Compound; Case; Functional; Remark; Nuclear quadrupole coupling constant C_Q of ¹⁷O [MHz]; Asymmetry parameter of the nuclear quadrupole interaction
amorphous form of InGaZnO₄; "O atom (bonded to 2 Ga and 1 Zn; 2.88 Å from the defect) at an O vacancy (charge +2; the missing O was bonded to 3 In and 1 Ga; nearest metals In at 2.2 Å, Ga at 2.4 Å, In at 2.4 Å, In at 2.6 Å and Ga at 3.4 Å)"; r2SCAN meta-GGA; "such values missed their lab check; a learned potential made the glass"; 5.50; 0.56